{"compound": "CaMn2P2 (calcium manganese phosphide)", "space_group": "I4/mmm, no. 139", "system": "antiferromagnetic order between adjacent (100) planes", "method": "DFT-PBEsol", "net moment [μB per atom]": 0.0}
{"compound": "hexagonal Mn5Ge3", "system": "(0001) in-plane biaxial strain of -2.4%", "method": "CHGNet 0.3.0 (machine-learned potential)", "energy relative to the unstrained cell [meV/atom]": 8.642, "mean in-plane stress, positive in tension [GPa]": -4.078}
{"compound": "Ir4NiCu5", "space_group": "P3m1", "method": "vdW-DF-C09", "net moment [μB per atom]": 0.1}
{"compound": "cobalt(II) sulfide", "space_group": "P63/mmc, no. 194", "method": "DFT-PBEsol", "reflectance at 589 nm [%]": 56.85, "refractive index at 589 nm": 2.927, "extinction coefficient at 589 nm": 3.423, "refractive index at 193 nm": 1.772, "extinction coefficient at 193 nm": 1.258}
{"compound": "ordered YSc0.5Ga0.5N2", "space_group": "Pmmm, no. 47", "method": "EV93", "calculated smallest direct gap [eV]": 0.685}
{"compound": "intermetallic TiPt3Ag2", "space_group": "Cmmm, no. 65", "method": "DFT (LDA)", "density of states within about 0.2 eV of the Fermi level [states/eV per atom]": 0.423}
{"compound": "intermetallic Ni7Mg", "space_group": "Fm-3m, no. 225", "system": "+1% equibiaxial strain in (001), other strain components zero", "method": "DFT-PBEsol", "remark": "doubtful", "net moment [μB per atom]": 0.4}
{"compound": "HgCd2SnS4", "space_group": "Cmmm", "method": "hybrid DFT (HSE06)", "density of states within about 0.2 eV of the Fermi level [states/eV per atom]": 0.159}
{"compound": "intermetallic LiNi5", "space_group": "Cmmm, no. 65", "method": "MS0", "remark": "doubtful: it includes the strain energy of another functional's geometry", "energy of formation [eV per atom]": 0.0}
{"compound": "Cu2HgSnSSe3", "space_group": "Aem2, no. 39", "method": "DFT (r2SCAN)", "volume [Å³ per atom]": 24}
{"compound": "ordered InTe0.5Se0.5", "space_group": "P-3m1, no. 164", "method": "PET-OMAD-S+D3(BJ) (machine-learned potential)", "energy of formation [eV per atom]": -0.3}
{"compound": "monoclinic benzene (C6H6)", "system": "at 1 GPa", "method": "DSH", "calculated smallest direct gap [eV]": 6.925}